formula	symmetry	case	method	remark	result
Cu2AgAu	P4/mmm	-	LAK	-	average volume per atom 15.7 Å^3/atom
Na2Rb4AsP	P-6m2	on the lattice of K4Na2AsP	r2SCAN	-	frequency of the lowest Γ-point optical mode (negative values denote imaginary frequencies) 52.10 cm⁻¹
Mn2Hg2SeTe3	P3m1	-	MACE-MPA-0 (machine-learned potential)	not the ground state	frequency of the lowest Γ-point optical mode (negative values denote imaginary frequencies) 23.63 cm⁻¹
NiIrWV	Pmmm	-	HSE12	-	theoretical E_gap 0.00 eV